Computed values

r2SCAN+rVV10 predicts that a 2D PbGeSSe sheet with the SnS prototype structure, Ge and Se on the upper face and Pb and S on the lower face (second-lowest form kept from a search in a 2×2 cell, on the polar form's lattice, space group Cmm2) (remark: not checked against measurements; only roughly relaxed, and may have returned to the polar or another known form) has an energy measured from that of the polar phase of 19.00 meV per 4-atom cell, an absolute value of the vacuum-level step across it of 1.29 V and a distance between the top and bottom atomic planes of 2.74 Å. HSE06 hybrid DFT predicts that the H-Mg pair (H_i–Mg_Zr) in baddeleyite (ZrO2) (charge 0, spin 1/2, about C1 symmetry, nucleus: Mg with 6 O at 2.05 to 2.35 Å and 1 H at 2.12 Å, part of the defect, 2.56 Å from the atom with the most spin) (remark: this charge is never the stable one) has a magnesium-25 quadrupole coupling constant eQV_zz/h of -4.91 MHz, a η_Q of 0.48, a Voronoi atomic spin population ρ of 0.002 electrons and a spin-up minus spin-down s occupation in the atom's PAW sphere of -0.001 electrons. r2SCAN meta-GGA predicts that polar o-HfO2 co-doped on the cation sublattice with Si (3.12%) and Ce (3.12%) (0 GPa, one Hf30SiCeO64 quasirandom supercell, spatially uniform +P to −P switching, cross-plane oxygen motion through Pbcm) (remark: not checked against measurements) has an energy barrier for polarization reversal of 184.0 meV per formula unit, a relative energy of the reversed state (initial state = 0, dopants not redistributed) of -0.1 meV per formula unit and a c-axis spontaneous polarization, half the polarization change on switching of 75.5 μC/cm2. PBE0-D3(BJ)/SMD//B3LYP-D4 with no outer waters predicts that the aqueous conversion of [WO2(C2H4O2)(OH)(H2O)]⁻ (distorted octahedral, singlet, ligand bound by 2 alcohol O) to [WO2(C2H4O2)(OH)]⁻ (trigonal bipyramidal, singlet, ligand bound by 2 alcohol O) (balanced by liquid water; ligand, in any protonation state: ethylene glycol) (remark: not checked against measurements) has a change in standard Gibbs free energy at 25 °C of -15.4 kJ/mol. PBE0-D3(BJ)/SMD//B3LYP-D4 predicts that the aqueous cleavage of the Si-O bond of SiF-O at a corner of the cube Si8O12, whose other corners bear H (a cluster model of SiO2) by HF2⁻ (3 extra explicit H2O, [etchant] = 1 M, associative pathway) (remark: this method missed its lab check; the change with temperature is unreliable) has a per-bond log10 TST rate (rate in s⁻¹) for 1 M etchant at T = 80 °C of 2.4. HISS predicts that a substitutional P impurity at the O site (PO) in monoclinic Ga2O3 (O site with 4 Ga ligands, mean bond length 2.01 Å, net spin moment 1 μB when the charge is +4 and 0 μB when it is +3) (remark: it has rearranged away from the named sites; one charge is never the lowest (negative U); the same atoms are lower as another defect; an unsure charge correction; one vibration describes it poorly; such barriers missed their lab check, and real ones can be far lower) has a classical electron trapping barrier from configuration-coordinate potential energy curves, defect charge +4 before capture of 0.71 eV and a Marcus barrier for conduction-band electron capture by the +4 charge state of 0.34 eV. HSE06 hybrid DFT predicts that gallium interstitial close to the amorphous HfO2/amorphous InGaZn4O7 interface (0.1 Å inside a-HfO2 from interface 2, O coordination number 5 (q = +3) and 5 (q = +1)) (remark: one site in one model; one charge is only metastable; this method missed its lab check; includes rebonding) has a mass-weighted structural difference between the equilibrium geometries in charge states +3 and +1 of 20.1 amu^½ Å. r2SCAN on HSE06 geometries gives the Cu-In pair (Cu_i–In_Hf) in monoclinic HfO2 (space group No. 14) (charge -1, spin 1/2, about C1 symmetry, nucleus: O with 4 Hf at 2.12 to 2.30 Å, 2.89 Å from the atom with the most spin) (remark: this charge is never the stable one; in a test radical the isotropic part was over 25% off the all-electron value) an isotropic part of the ¹⁷O hyperfine tensor of -18.7 MHz and a ¹⁷O anisotropic HFCC A_aniso (A∥ = A_iso + 2A_aniso) of -7.38 MHz. r2SCAN with semicore states gives a Zn atom (bonded to 5 O at 1.94 to 2.23 Å) in indium zinc oxide (amorphous, 1 In per 1 Zn) (pristine, quenched model 6) (remark: such values missed their lab check; a learned potential made the glass) a ⁶⁷Zn quadrupole coupling constant (C_Q) of -17.5 MHz. r2SCAN meta-GGA gives a Ga vacancy near the interface of Al2O3 on In0.5Ga0.5As(110) (1.0 Å into the In0.5Ga0.5As from interface 1, the upper (110) face of In0.5Ga0.5As against Al2O3, at a site bonded to 3 As + 1 O, Fermi level at the VBM of In0.5Ga0.5As, against α-Ga) (remark: one site in one model; includes a wider rearrangement of the stack; the carrier is trapped on other atoms nearby; not checked against measurements) a defect formation energy in charge state -2 of 2.82 eV. r2SCAN+rVV10 predicts that atomic H adsorbed on bare diamond(100), with symmetric dimers (2×1) (coverage of 0.99 × 10¹⁴ cm⁻²) has a surface distortion energy of 0.38 eV and an interaction energy of adsorbate and substrate frozen in their adsorbed geometries of -4.54 eV. rev-vdW-DF2 gives POF3 on Pt(111) an intramolecular O–P bond length of the adsorbed species of 1.46 Å and an intramolecular P–F bond length of the adsorbed species of 1.54 Å. LC-ωPBE-D3(BJ)/SMD//B3LYP-D4 gives the SiF3-Si(SiH3)2GeH3 SiGe cluster model with its Si-Si bond oxidized by HO2⁻ in aqueous solution (multistep oxidation in 1 M etchant with 3 extra explicit solvent waters) (remark: this method missed its lab check) a relative Gibbs energy of the pre-reactive complex (25 °C, separated reactants as zero) of 18.7 kJ/mol, a G(adduct intermediate) − G(separated reactants) at 25 °C of -52.0 kJ/mol, a Gibbs free energy of TS2 (Si–O formation, Si–Si and O–O cleavage, H transfer) relative to the separated reactants at 25 °C of 5.5 kJ/mol and a free energy of the product complex with respect to the isolated reactants at 25 °C of -567.1 kJ/mol. rev-vdW-DF2 predicts that the band of the O-H stretch of hydrogen-bonded OH bonded to Ga (one mode per cell) at the reacting site before the step O-HfCl3* + H2O → O-HfCl2(OH)* + HCl (earlier: HfCl4 binds at O-H and loses Cl as HCl) on amorphous InGaZnO4 with a surface OH density of 6.9 nm⁻² (1.2 nm² supercell) (remark: such values missed their lab check in r2SCAN+rVV10; one small patch, and a learned potential made the glass; other bonds also changed, which the equation doesn't show) has a harmonic vibrational frequency of 3507 cm-1. HSE06 on r2SCAN geometries predicts that a Zn atom (bonded to 3 O; to 4 O without the defect; 1.70 Å from the defect) at an O vacancy (charge 0; the missing O was bonded to 4 Zn; nearest metals Zn at 1.4 Å, Zn at 1.6 Å, Zn at 1.7 Å, Zn at 2.3 Å and Zn at 3.1 Å) in amorphous In-Zn oxide (In:Zn = 1:2) (remark: such values missed their lab check; a learned potential made the glass) has a ⁶⁷Zn quadrupole coupling constant (C_Q) of 36.7 MHz. HISS predicts that the vacancy-La pair (VO–LaAl) in alpha-Al2O3 (space group No. 167) (spin magnetic moments of 0 and 1 μB in charge states 0 and -1, respectively) (remark: such values missed their lab check) has an E_rel (q = 0, from the q = -1 geometry) of 1.35 eV, a Huang–Rhys factor in charge state 0, starting from the geometry of charge state -1 of 29, a ħΩ (charge 0, 0/-1 configuration coordinate) of 38 meV, an E_rel (q = -1, from the q = 0 geometry) of 1.39 eV, a Huang–Rhys factor in charge state -1, starting from the geometry of charge state 0 of 29 and a ħΩ (charge -1, 0/-1 configuration coordinate) of 39 meV. RPBE predicts that phosphorus impurity diffusion along the Σ7 [-111](321) STGB of FCC iridium (remark: the same calculation in r2SCAN missed its lab check) has a migration energy of the substitutional phosphorus–iridium vacancy complex along [-111] of 1.19 eV, a migration energy of the substitutional phosphorus–iridium vacancy complex along [1-45] of 1.36 eV, a P interstitial(cy) migration barrier along [-111] of 1.53 eV and a P interstitial(cy) migration barrier along [1-45] of 2.26 eV. r2SCAN+rVV10 gives the etch step CH3F(g) → CH3 (on 3 Ti) + F (on 3 Ti) (CH3F breaking its C-F bond) on clean TiN(111), Ti-terminated (surface unit cell of 0.93 nm²) (remark: r2SCAN+rVV10's magnetism here may be an artefact) a transition-state Bader charge of the reacting C atom of 0.20 e and a transition-state Bader charge of the reacting F atom of -0.74 e. r2SCAN+rVV10 gives Bi_4 cluster on monolayer MoTe2 (energetically preferred 3D or upright adsorption geometry) a shortest intracluster Bi–Bi distance of 2.98 Å, a shortest distance to a surface Te atom of 4.01 Å, a net Bader charge of the cluster of 0.10 e, a sum of the Hirshfeld spin moments of the cluster atoms of 0.0 μB and a cluster–support adhesion energy, E_adh (gas-phase cluster fixed in the adsorbed geometry as reference, positive for binding) of 0.69 eV. rev-vdW-DF2 gives Rh(acac)(CO)2* → Rh(acac)(CO)* + CO* on Rh(211) with 7.9 O per nm² preadsorbed (1.78 nm² cell, acac: acetylacetonate) (remark: this method missed its lab check on clean surfaces' barriers; the surface itself rearranges) an activation barrier relative to the adsorbed reactant of 0.87 eV. PBEsol on HSE06 geometries gives the vacancy-C pair (VSi–CSi) in zinc-blende SiC (3C polytype, charge -1, spin 3/2, about Cs symmetry, nucleus: C with 3 Si at 1.83 Å, 3.62 Å from the atom with the most spin) a ¹³C isotropic hyperfine parameter a_iso of 38.7 MHz, a dipolar part of the ¹³C hyperfine interaction, (A∥ − A_iso)/2 of 14.5 MHz and a Voronoi atomic spin population ρ of 0.515 electrons. r2SCAN with HSE06 band edges predicts that Cr at an interstitial site (Cr_i) in cubic Al3GaP4 (space group No. 215) (chemically ordered alloy) (remark: a lower state may be missing; a charge may not be stable) has a max. stable charge state q of 2 e. ωB97M-V/SMD//B3LYP-D4 predicts that B–O scission by H3PO4(aq) + H3O⁺(aq) in borosilicate glass modeled as the B(OH)F–OSi(OH)3 cluster (3 additional explicit water molecules, 1 M preassociated etchant, associative pathway) (remark: this method missed its lab check) has a largest free energy barrier at 25 °C measured from the reactants or any preceding minimum of 53.0 kJ/mol and a log10 of the Eyring rate constant per bond (s⁻¹) at 25 °C and 1 M preassociated etchant of 3.5. PBEsol on HSE06 geometries predicts that Ni on Hf's site in HfSiO4 (space group I41/amd) (charge 0, spin 1, about C1 symmetry, nucleus: Ni with 6 O at 2.02 to 2.21 Å, part of the defect and with the most spin) (remark: transition-metal guests' couplings missed their lab check; much of the isotropic part may be the PAW potential's error; the orbital term is left out, and may be large) has a ⁶¹Ni isotropic hyperfine coupling constant a_iso of 59.1 MHz.